trigonal HfSi2CGe2 in P3m1; GGA-PBE; electronic density of states near the Fermi level (within about 0.2 eV): 0.408 states/eV per atom
rhombohedral AlInPAs in R3m, (11-20) in-plane biaxial strain of +1.6%, no out-of-plane cell relaxation; GGA-PBE; mean nearest-neighbour distance: 2.477 Å; min. In–1NN distance: 2.576 Å; longest In bond length in the first coordination shell: 2.708 Å
orthorhombic K2Au2Zr2PN3 in Fmm2; PET-OMAD-S (machine-learned potential) (remark: without LO-TO splitting); highest-frequency Γ mode without LO–TO splitting: 752 cm^-1
Sn4S7Te in P3m1, +1.5% biaxial strain in the (0001) plane; r2SCAN+D3(BJ); volume per atom: 24.5 Å³ per atom
Zr6TiN7 in R-3m; PET-OMat-S (machine-learned potential); elastic tensor component C44: 159.1 GPa; Hill-averaged Poisson ratio: 0.265; longitudinal sound speed in the polycrystalline material: 7.732 km s⁻¹; transverse acoustic velocity vT in polycrystalline form: 4.371 km s⁻¹; Debye temperature from elastic constants: 636.1 K
rhombohedral YInN2 in R-3m; GGA-PBE; heat of formation: -0.72 eV atom⁻¹
trigonal NbMoS3Se in P3m1; PBE+D3(BJ); lattice parameter a: 3.251 Å; c-axis length: 12.16 Å; theoretical density: 5.432 g cm⁻³; mean nearest-neighbour distance: 2.454 Å; min. Nb–1NN distance: 2.440 Å; longest Nb bond length in the first coordination shell: 2.578 Å
tetragonal Co7PtPd6 in P4/mmm, under 4 GPa pressure; GGA-PBEsol; lattice parameter a: 2.619 Å; c-axis length: 25.50 Å; theoretical density: 11.83 g cm⁻³; mean nearest-neighbour distance: 2.596 Å; min. Co–1NN distance: 2.592 Å; longest Co bond length in the first coordination shell: 2.619 Å
cubic Ge5C3 in P-43m; BLYP; bulk modulus B0: 99 GPa
CoMnP in P-62m; DFT-LDA; net magnetic moment μ: 0.89 μ_B/atom [measured: CoMnP (Pnma): saturation moment per atom = 1 μB (approximate)]
rhombohedral cesium lead chloride in R3m; GGA-PBEsol; computed E_gap: 1.83 eV
WMoTe4 in P-6m2; rev-vdW-DF2; lattice parameter a: 3.535 Å; c-axis length: 14.09 Å; theoretical density: 8.606 g cm⁻³; mean nearest-neighbour distance: 2.734 Å